Computed values

Crystal; System; Functional; Remark; Stable charge with the Fermi level at the VBM of 4H-SiC [e]; Stable charge with the Fermi level at the CBM of 4H-SiC [e]
interstitial H near the interface of nitrided SiO2 on 4H-SiC(11-20); 2.3 Å into the amorphous SiO2 from interface 1, bonded to 1 N at charge +1, bonded to 1 Si at charge -1; HSE06; "one site in one model; shallow levels aren't counted; its depth differs with its charge"; 1; -1